Computed values

We ran HSE06 on interstitial H in amorphous In-Sn-Zn oxide (In:Sn:Zn = 1:1:1) (150-atom sample no. 5, Fermi level at the conduction band minimum, against ½H2) (remark: a learned potential made the glass; not checked against measurements) and found that its formation energy at the most stable site (charge +1) is -1.50 eV and its formation energy at the most stable site (charge -1, counting only the hydride at -1) is 0.59 eV.